Within r2SCAN, Ru2HfSb (P4/mmm) is found to have a mean net atomic charge of Ru from Bader analysis of -0.87 e, a mean net atomic charge of Hf from Bader analysis of 1.67 e and a mean net atomic charge of Sb from Bader analysis of 0.06 e.
Hf6NbIn5 (Cmmm) was studied in r2SCAN, where its mean net atomic charge of Hf from Bader analysis equals 0.79 e, its mean net atomic charge of Nb from Bader analysis equals -0.33 e and its mean net atomic charge of In from Bader analysis equals -0.88 e.
Within r2SCAN, Ba3GeO5 (P4/ncc) is found to have a mean net atomic charge of Ba from Bader analysis of 1.56 e, a mean net atomic charge of Ge from Bader analysis of 2.34 e and a mean net atomic charge of O from Bader analysis of -1.41 e.
FeTi5(PO4)6 (P1) was studied in r2SCAN+U, where its mean net atomic charge of Fe from Bader analysis equals 1.58 e, its mean net atomic charge of Ti from Bader analysis equals 2.21 e, its mean net atomic charge of P from Bader analysis equals 3.90 e and its mean net atomic charge of O from Bader analysis equals -1.50 e.
Mg3Ag2Sn (P4/mmm) was studied in r2SCAN, where its mean net atomic charge of Mg from Bader analysis equals 1.53 e, its mean net atomic charge of Ag from Bader analysis equals -1.68 e and its mean net atomic charge of Sn from Bader analysis equals -1.23 e.
Ba3SrF8 (I4/mmm) was studied in r2SCAN, where its mean net atomic charge of Ba from Bader analysis equals 1.71 e, its mean net atomic charge of Sr from Bader analysis equals 1.73 e and its mean net atomic charge of F from Bader analysis equals -0.86 e.
Rb2Mg(CO3)2 (R-3m) was studied in r2SCAN, where its mean net atomic charge of Rb from Bader analysis equals 0.87 e, its mean net atomic charge of Mg from Bader analysis equals 1.80 e, its mean net atomic charge of C from Bader analysis equals 2.35 e and its mean net atomic charge of O from Bader analysis equals -1.37 e.
Within r2SCAN, Cs2KAuF6 (Fm-3m) is found to have a mean net atomic charge of Cs from Bader analysis of 0.93 e, a mean net atomic charge of K from Bader analysis of 0.89 e, a mean net atomic charge of Au from Bader analysis of 1.56 e and a mean net atomic charge of F from Bader analysis of -0.72 e.